According to rev-vdW-DF2, CHCCH(CH)O adsorbed on Rh(100) has a minimum bond length from adsorbed-species carbon to surface rhodium of 2.01 angstrom, a minimum bond length from adsorbed-species oxygen to surface rhodium of 2.09 angstrom, a longest carbon-hydrogen bond length in the adsorbate of 1.11 angstrom, a length of the longest C-C bond within the adsorbed species of 1.53 angstrom and an adsorbate C–O bond length of 1.45 angstrom.